Computed values

crystal	space group	functional	high-frequency relative permittivity used in polaron modelling
KScSeS	R3m, rhombohedral	perturbation theory for the dielectric response (r2SCAN)	5.52